DFT results

indium gallium zinc oxide (R3m), iron atom occupying a gallium lattice site, each chemical potential set to the energy per atom of the pure element
functional: r2SCAN with HSE06 band edges
remark: not checked against measurements
ΔHf (EF = E_VBM + Eg/2): 1.23 eV
ground-state defect charge for EF − EV = Eg/2: 0.00 e

WCl6-adsorbed α-cristobalite SiO2 (101) surface, 4.9 single silanol groups/nm², coverage 0.61 × 10¹⁴ cm⁻², molecular state
functional: HSE06-D3//r2SCAN+rVV10
remark: the same calculation in r2SCAN+rVV10 missed its lab check
adsorbate binding energy Eb (more negative = stronger binding): -0.64 eV